Simulation summary

Compound & Symmetry & System & Functional & Remark & ²⁹Si isotropic hyperfine coupling constant [MHz] & Axial spin-dipolar term b of the ²⁹Si A-tensor (A∥ = a_iso + 2b) [MHz] \\
\hline
4H-SiC & - & defect pair of O substituting for C and B substituting for Si, 4H polytype, charge 0, spin 1/2, on the hexagonal site of C and the quasi-cubic site of Si, about Cs symmetry, nucleus: Si with 1 O at 1.85 Å and 3 C at 1.85 to 1.86 Å, 3.6 Å from the atom with the most spin, mean of 2 alike & r2SCAN on HSE06 geometries & rough, as it's sensitive to the k-mesh; the isotropic part lacks core polarization & -22.5 & -3.72 \\
diamond cubic Si & - & substitutional Y atom, charge 0, spin 1/2, about C1 symmetry, nucleus: Si with 4 Si at 2.35 to 2.36 Å, 5.32 Å from the atom with the most spin & DD-PBE0 on HSE06 geometries & sensitive to the k-mesh; the isotropic part lacks core polarization & -26.6 & -3.10 \\
beta-Si3N4 & - & Ta interstitial, charge +3, spin 1, about S6 symmetry, nucleus: Si with 4 N at 1.73 to 1.75 Å, 5.77 Å from the atom with the most spin, mean of 6 alike & PBEsol on HSE06 geometries & the isotropic part lacks core polarization & -0.60 & -0.10 \\
α-quartz SiO2 & P3221 & C on O's site, charge +1, spin 1/2, about C1 symmetry, nucleus: Si with 3 O at 1.58 to 1.86 Å and 1 C at 1.84 Å, part of the defect, 1.84 Å from the atom with the most spin & r2SCAN on HSE06 geometries & this charge is never the stable one; the isotropic part lacks core polarization & 59.3 & -3.10 \\